{"compound": "bare (001) surface of monoclinic HfO2", "system": "C atom (bonded to 3 H and C, and to Hf of the surface; one of 2 alike) of intact adsorbed ZnEt2, θ = 0.95 nm⁻²", "method": "HSE06 ΔSCF on r²SCAN+rVV10 geometries", "remark": "its lab check passed, but had no case like this; the surface is metastable, as it has a lower form", "EB(C 1s) (adsorbate-free surface E_vac = 0, calibrated to one experimental line) [eV]": 290.63}